Compound; Symmetry; Method; Remark; Total magnetic moment per atom [μ_B/atom]
LiAlTe2; I-42d; HSEsol; -; 0.00
ScHf6N8; Fm-3m; r2SCAN meta-GGA; -; 0.00
Ra3Lu4O9; R-3; r2SCAN+rVV10; -; 0.00
oldhamite (CaS); -; HSE06 hybrid DFT; -; 0.00
Pt2InBi; P-6m2; r2SCAN meta-GGA; -; 0.00
Zr6CN2; C2/m; r2SCAN meta-GGA; -; 0.00
Fe64RhSi63; Pm-3m; r2SCAN meta-GGA; -; 0.00
V2SiO7; Pa-3; r2SCAN meta-GGA; -; 0.00
LiBeN; P2_1/c; r2SCAN meta-GGA; -; 0.00
ZrBi; Fm-3m; r2SCAN+rVV10; -; 0.00
Mg2Cu3Zn; R-3m; r2SCAN meta-GGA; -; 0.00
V5Cr; Cmmm; r2SCAN meta-GGA; -; 0.20
TaCuAl; Amm2; r2SCAN meta-GGA; -; 0.00
GaMo4Se4S4; F-43m; r2SCAN meta-GGA; the magnetic order is undecided; 0.08
AgAl5S8; F-43m; r2SCAN meta-GGA; -; 0.00
Ba2Hf7O16; R-3; HSE06 hybrid DFT; -; 0.00
Sc3MoN4; P2/c; r2SCAN+rVV10; -; 0.00
Ti5N4; I4/m; r2SCAN meta-GGA; the magnetic order is undecided; 0.00
Y2CdGe2; P4/mbm; r2SCAN meta-GGA; -; 0.00
Co2FePb; Fm-3m; r2SCAN meta-GGA; -; 1.50
Ni5GeO4(BO3)2; Pmc2_1; r2SCAN+U; the magnetic order is undecided; 0.11
YMg4Pd2; P4_2/mnm; r2SCAN meta-GGA; -; 0.00
PbBi2Se4; R-3m; r2SCAN+rVV10; -; 0.00
CaCu3MnRu3O12; R-3; r2SCAN meta-GGA; -; 0.30